DFT results

r²SCAN gives interstitial hydrogen near the GeO2/Ge(111) heterointerface (6.2 Å into the Ge from interface 1, bonded to 2 Ge at charge +1, bonded to 1 Ge at charge -1) (remark: one site in one model; shallow levels aren't counted) a thermodynamically stable charge state with the Fermi level at the Ge valence band maximum of 1 e and a thermodynamically stable charge state for EF at the Ge CBM of -1 e.